Simulation summary

BaSr2Zn, (110) film, about 8 Å thick (on the ordered crystal's own axes), with Ca for the outermost Ba by HSE06 hybrid DFT -> theoretical band gap E$_{g}$ 0.0 eV
Ruddlesden–Popper Sn$_{2}$Ba$_{3}$O$_{7}$, point defect Fe$_{Sn}$, 1-in-4 replacement by N12-SX (remark: doubtful) -> theoretical maximum gap around the Fermi energy 1.311 eV
AlRuZr$_{4}$C$_{2}$ in P$\bar{6}$m2 by PBEsol+DMFT -> maximum PM-phase persistent d-shell moment 0.162 μ_B, largest instantaneous d-shell magnetic moment 1.502 μ_B, quasiparticle mass renormalisation 1.075
Zn2PSb2As in Cc by DFT (PBEsol) -> atomic volume 25 Å³/atom
NiPtO$_{2}$ in R$\bar{3}$m by N12 (remark: not the ground state) -> magnetic moment per atom 0.3 μB per atom
InV$_{4}$C$_{2}$As in P$\bar{6}$m2, point defect Ti$_{V}$ (site 2 of 2), 1-in-16 replacement by r2SCAN meta-GGA -> cell parameter a 3.066 angstrom, c lattice constant 12.40 angstrom, average nearest-neighbor distance at the 3-coordinate dopant site 2.089 angstrom, change in cell volume per atom 0.836 %
BeCdSe2 in Pna21, Bi substituting for Se (site 1 of 2), 1 in 16 by HSE06 hybrid DFT -> substitutional energy 3.4 eV
HfMgAs$_{2}$ in R$\bar{3}$m, (11$\bar{2}$0) facet, slab thickness = 5.7 Å by DFT (PBEsol) -> D(E) averaged from about 0.2 eV below to about 0.2 eV above E$_{F}$ 0.518 states/eV per atom
ordered ZnS$_{0.25}$Se$_{0.5}$Te$_{0.25}$ in R3m, (11$\bar{2}$0) facet, slab thickness = 8.0 Å by rev-vdW-DF2 (remark: doubtful: it includes the strain energy of another functional's geometry) -> γ$_{surf}$ 0.4 J/m²
GaTa$_{4}$Te$_{3}$SeS$_{4}$ in R3m by HSE06 hybrid DFT (remark: doubtful: the cell and its end members may not have kept one structure) -> Ta$_{4}$GaTe$_{4}$S$_{4}$–Ta$_{4}$GaSe$_{4}$S$_{4}$ mixing energy (F$\bar{4}$3m endmembers as reference) 5.325 meV atom⁻¹
ordered In$_{0.8}$Al$_{0.2}$As$_{0.6}$Sb$_{0.4}$ in R3m by PET-OMat-S (machine-learned potential) -> formation energy per atom -0.2 eV atom⁻¹
ordered Ba$_{0.5}$Ca$_{0.5}$N$_{2}$ in C2, point defect Ca$_{i}^{×}$, 24 atoms per supercell, pure elements as reference by OFR2 (remark: doubtful: it includes the strain energy of another functional's geometry) -> defect formation enthalpy ΔH$_{f}$ 2.2 eV
ZnPdLiNaO$_{4}$ in P2/m by DFT (PBEsol) -> mean nearest-neighbour (NN) distance of sodium for a coordination number of 6 2.271 angstrom, mean nearest-neighbour (NN) distance of lithium for a coordination number of 6 2.325 angstrom
AuYSi in Cmc2$_{1}$ by DFT (PBEsol) -> D(E) averaged from about 0.4 eV below to about 0.4 eV above E$_{F}$ 0.452 states/eV per atom, polycrystalline shear modulus in the Voigt-Reuss-Hill approximation 45.47 GPa, Young's modulus (Voigt–Reuss–Hill average) 118.3 GPa, polycrystalline Poisson's ratio ν (Hill average) 0.301, v$_{L}$ (polycrystal) 4.273 km/s, polycrystalline transverse sound velocity 2.280 km/s
RuAgKCl$_{6}$ in P312, point defect Se$_{Cl}$, 5.56% Se doping by r2SCAN meta-GGA -> cell parameter a 6.618 angstrom, c lattice constant 6.679 angstrom, average distance from the impurity site to its closest neighbour 2.293 angstrom, change in cell volume per atom -0.251 %
AlAgO$_{2}$ in Pna2$_{1}$, point defect Nb$_{Al}$, 1-in-8 replacement by HSEsol -> theoretical maximum gap around the Fermi energy 1.487 eV, theoretical occupied-unoccupied gap 1.487 eV; vs experiment: undoped AlAgO2 (orthorhombic β, Pna21): band gap = 2.95 eV
IrNaRb$_{2}$Br$_{6}$ in P$\bar{3}$m1 by r2SCAN meta-GGA -> atomic volume 33 Å³/atom
Ti$_{5}$Ge$_{3}$ in P$\bar{3}$1m, point defect Sn$_{Ge}$, 1-in-18 replacement by optB88-vdW -> D(E) averaged from about 0.4 eV below to about 0.4 eV above E$_{F}$ 0.795 states/eV per atom
Ni$_{3}$PdCo$_{3}$ in I4mm, (100) facet, slab thickness = 5.0 Å by DFT (PBEsol) -> magnetic moment per atom 1.1 μB per atom
Na$_{2}$CN$_{2}$ in C2/m, (010) facet, slab thickness = 14.8 Å by DFT (PBEsol) -> electron affinity (EA) 1.4 eV
Zn$_{2}$Ag$_{3}$CuSi$_{2}$S$_{8}$ in C2 by DFT-LDA (remark: doubtful: it includes the strain energy of another functional's geometry) -> formation energy per atom -0.6 eV atom⁻¹
Au$_{15}$Pt in P$\bar{6}$m2, point defect Pt$_{Au}^{×}$ (site 5 of 5), 32 atoms per supercell by HSE06 hybrid DFT -> D(E) averaged from about 0.4 eV below to about 0.4 eV above E$_{F}$ 0.281 states/eV per atom
ordered PbS$_{0.75}$Se$_{0.25}$ in Fmm2, point defect Pb$_{i}^{×}$, 32 atoms per supercell, pure elements as reference by PET-OMAD-S (machine-learned potential) -> defect formation enthalpy ΔH$_{f}$ 2.4 eV
BaPdCl4 in Pbcn, Ga substituting for Pd, 1 in 4 by MS-PBEl -> theoretical occupied-unoccupied gap 0.379 eV